First-principles data

ωB97X-D3(BJ) run on Sb(N(CH₃)₂)3 + OH → Sb(CH₃NCH₂)(N(CH₃)₂)2 + H₂O (gas-phase abstraction) finished: partial atomic charge (Hirshfeld) on Sb in product 1 = 0.47 e, new O–H bond length in the second product = 0.96 Å, Mayer bond order (MBO) of the newly formed O–H bond in the second product = 1.00, Hirshfeld (stockholder) charge on the second product's O atom = -0.33 e